Calculated properties

When Au6MnZn [Cmce] is calculated with r2SCAN, the calculated bandgap is 0.00 eV. We ran HSE06 on OSr [P63/mmc] and found that its calculated bandgap is 4.53 eV. Experiment gives OSr (Fm-3m) a band gap of 5.8 eV. When AsGaMnO8V [P1] is calculated with HSE06, the calculated bandgap is 3.48 eV. We ran r2SCAN on LiO2Ti [Cm] and found that its elastic shear modulus is 86 GPa and its Young's modulus is 213 GPa.